Calculations on Na2CrF4 in P21/c with PBE yield a largest local moment of 2.99 μ_B, a saturation magnetization of 0.00 T and an energy by which FM order is favored over the best competing order of -15 meV per magnetic atom.

Calculations on FeV2O4 in I41/amd with r²SCAN yield a largest local moment of 3.31 μ_B and a saturation magnetization of 1.26 T. As measured, FeV2O4 (spinel, Fd-3m) has a saturation moment per atom of 0.151 μB (4 K).